| Crystal | Symmetry | System | Method | Remark | Result |
|---|---|---|---|---|---|
| Cs2Tl3Br5 | #12 | - | BLYP | - | calculated widest gap near the Fermi level 2.948 eV; calculated gap between filled and empty levels 2.948 eV |
| Ca2LaNbO6 | #7 | substitutional Se on the O site (SeO) (site 6 of 6), substitution level 1/24 | DD-RSH-CAM | - | calculated widest gap near the Fermi level 5.367 eV; calculated gap between filled and empty levels 5.367 eV |
| In2SeS | Imm2 | neutral H interstitial, 32-atom cell | HSE06+D3(BJ) | - | calculated widest gap near the Fermi level 1.242 eV; calculated gap between filled and empty levels 0.000 eV |
| Na2LiTaS4 | P-42m | Zr substituting for Ta, 1 in 4 | SOGGA | - | calculated widest gap near the Fermi level 3.097 eV; calculated gap between filled and empty levels 0.000 eV |
| ZrTaN3 | #62 | - | DFT-HSE06 | - | calculated widest gap near the Fermi level 0.493 eV; calculated gap between filled and empty levels 0.493 eV |
| H6AsNO4 | #122 | substitutional Si on the As site (SiAs), substitution level 1/4 | r2SCAN+D3(BJ) | - | calculated widest gap near the Fermi level 4.851 eV; calculated gap between filled and empty levels 0.000 eV |
| ordered Mg1.5Zn0.5SnO4 | #44 | neutral interstitial Mg (Mg_i), supercell of 28 atoms | DD-r2SCANH+SOC | - | calculated widest gap near the Fermi level 2.633 eV; calculated gap between filled and empty levels 2.633 eV |
| normal spinel magnesium aluminum oxide | - | substitutional Y on the Mg site (YMg), substitution level 1/8 | DFT (LDA) | - | calculated widest gap near the Fermi level 5.043 eV; calculated gap between filled and empty levels 0.000 eV |
| ordered In0.25Ga0.75P0.875As0.125 | #8 | neutral Ga on the P site (GaP) (site 2 of 5), supercell of 32 atoms | r2SCAN+D3(BJ) | - | calculated widest gap near the Fermi level 0.583 eV; calculated gap between filled and empty levels 0.000 eV |
| Mg2Cd2Se3Te | C2 | Ga substituting for Cd, 1 in 8 | OFR2 | - | calculated widest gap near the Fermi level 1.294 eV; calculated gap between filled and empty levels 0.000 eV |
| SrCaGe | #129 | substitutional Y on the Ca site (YCa), substitution level 1/8 | DFT-HSE06 | doubtful | calculated widest gap near the Fermi level 0.763 eV |
| ZnGaNO | #29 | substitutional As on the N site (AsN), substitution level 1/8 | DFT-HSE06 | - | calculated widest gap near the Fermi level 2.087 eV; calculated gap between filled and empty levels 2.087 eV |